crystal, symmetry, method, result
ScTiRu2, Fm-3m, r2SCAN meta-GGA, calculated VBM–CBM gap 0.0 eV
orthorhombic Zr₂AlGe₂, "Pmmn, #59", r2SCAN meta-GGA, net magnetic moment μ 0.0 μB per atom
β-tin Ge, "I4₁/amd, #141", HSE06 hybrid DFT, net magnetic moment μ 0.0 μB per atom
SrBe5N4, I-4, r2SCAN meta-GGA, atomic volume 8 Å³/atom